Simulation summary

Q: What does DFT (LDA) give for the (100) surface of YCoSi (space group P4/nmm) (9.8 Å film)?
A: The vacuum work function is 3.60 eV.

Task: estimate the DFT-PBEsol result for NpCo2 (space group Fd-3m).
Answer: spin polarization near E_F 48.93 % and largest on-site spin moment 2.365 Bohr magnetons
Measurements on NpCo2 (Fd-3m) find an ordered moment of 0.5 μB (cubic Laves phase (MgCu2 type), for Np, neutron diffraction or Mössbauer).

Q: What does DFT-PBEsol give for CoCuPt2NiAl5 (space group Amm2)?
A: The magnetization M is 0.03 Bohr magnetons per atom.

Task: estimate the BEEF-vdW result for the (010) surface of Ru3CoNi2 (space group Cm) (5.2 Å film).
Answer: density of electronic states g(E) within roughly 0.2 eV on either side of the Fermi level 1.483 states/eV per atom, spin polarization near E_F 0.04 % and largest on-site spin moment 1.592 Bohr magnetons